crystal & symmetry & system & functional & remark & result \\
\hline
bare (0001) surface of α-Al$_{2}$O$_{3}$ & - & O atom (bonded to C and Si, and to Al of the surface) of intact adsorbed SiMe3(OMe), adsorbate coverage of 0.73 per nm² & PBEsol ΔSCF on r2SCAN+rVV10 geometries & not checked against measurements; at best metastable, as a reacted form is lower & core-level O 1s binding-energy shift (relative to O bonded to C and Si in gaseous SiMe3(OMe)) 1.23 eV \\
InGaZnO$_{4}$ & P2/m & Se$_{\mathrm{O}}$, Ga and Zn ordered in rows, charge +2, on the O site with 2 Ga at 1.90 Å and 2 Zn at 1.99 to 2.34 Å, atom: O with 1 Se at 1.84 Å and 2 In at 2.16 to 2.48 Å, 1.8 Å from the defect & r2SCAN ΔSCF & such values missed their lab check & core-level O 1s binding-energy shift (relative to the same site in the perfect crystal) 1.83 eV; core-level O 1s binding-energy shift (relative to the mean over O's sites in the perfect crystal) 1.60 eV; initial-state part of the O 1s shift (relative to the same site in the perfect crystal) 2.06 eV; final-state (screening) part of the O 1s shift (relative to the same site in the perfect crystal) -0.23 eV \\
non-crystalline HfO$_{2}$ carrying 6.7 OH per nm² of surface & - & O atom (bonded to C, and to Hf of the surface) of intact adsorbed benzaldehyde, adsorbate coverage of 0.84 per nm² & r2SCAN ΔSCF on r2SCAN+rVV10 geometries & not checked against measurements; one small patch, and a learned potential made the glass & core-level O 1s binding-energy shift (relative to O bonded to C in gaseous benzaldehyde) -0.29 eV; initial-state part of the O 1s shift (relative to O bonded to C in gaseous benzaldehyde) 1.07 eV; final-state (screening) part of the O 1s shift (relative to O bonded to C in gaseous benzaldehyde) -1.36 eV \\
amorphous phase of In-Ga-Zn-O with 1:3:2 cation stoichiometry & - & O atom (neighbours Zn at 1.96 Å (which has 5 O), Zn at 2.05 Å (5 O), Zn at 2.05 Å (5 O), In at 2.11 Å (6 O)), no defects, quench #3 & r2SCAN ΔSCF & not checked against measurements; a learned potential made the glass & core-level O 1s binding-energy shift (relative to its element's mean in the defect-free film) -0.44 eV \\
amorphous phase of In-Ga-Zn-O with 1:1:4 cation stoichiometry & - & O atom (of a hydroxyl; neighbours Zn at 2.07 Å (which has 4 O), In at 2.22 Å (5 O); H at 0.998 Å; 1.0 Å from the defect) at interstitial H (charge +1; as a hydroxyl; nearest metals Zn at 2.5 Å, In at 2.6 Å, Ga at 2.7 Å, In at 2.8 Å and Zn at 2.9 Å) & HSE06 ΔSCF on r2SCAN geometries & a learned potential made the glass; without the cell's charged background, about 0.2 eV higher per unit of positive charge & core-level O 1s binding-energy shift (relative to its element's mean in the defect-free film) 0.24 eV \\
amorphous phase of In-Ga-Zn-O with 3:1:2 cation stoichiometry & - & O atom (neighbours Ga at 1.87 Å (which has 4 O), Zn at 1.97 Å (4 O), In at 2.13 Å (5 O)), no defects, quench #5 & LAK ΔSCF on r2SCAN geometries & not checked against measurements; a learned potential made the glass & core-level O 1s binding-energy shift (relative to its element's mean in the defect-free film) -0.15 eV \\
clean Si-Co-Si trilayer-terminated CoSi$_{2}$(111) & - & O atom (bonded to C; O-C 1.18 Å) of intact adsorbed CoCp(CO)2, adsorbate coverage of 0.91 per nm² & PBEsol ΔSCF on r2SCAN+rVV10 geometries & not checked against measurements; partly dissociated, with a bond stretched by over 18% & core-level O 1s binding-energy shift (relative to O bonded to C in gaseous CoCp(CO)2, after adding the adsorbate-free surface's work function) -2.62 eV \\
amorphous In-Ga-Zn oxide (In:Ga:Zn = 2:3:1) & - & O atom (neighbours Ga at 1.90 Å (which has 5 O), Ga at 1.99 Å (5 O), In at 2.22 Å (6 O), In at 2.37 Å (6 O)), defect-free, quenched sample 2 & HSE06 ΔSCF on r2SCAN geometries & not checked against measurements; a learned potential made the glass & core-level O 1s binding-energy shift (relative to its element's mean in the defect-free film) 0.56 eV \\